Computed values

| Crystal | Symmetry | Functional | Remark | Enthalpy of mixing ΔH_mix from the F-43m end members ZnO and MgO [meV atom⁻¹] |
|---|---|---|---|---|
| Mg3ZnO4 | P-43m | DFT (LDA) | doubtful: it includes the strain energy of another functional's geometry | -9.964 |
| ZnMgO2 | P-4m2, tetragonal | DFT (r2SCAN) | - | -11.73 |
| Zn3MgO4 | P-43m, cubic | DFT (PBE) | doubtful: it includes the strain energy of another functional's geometry | -9.002 |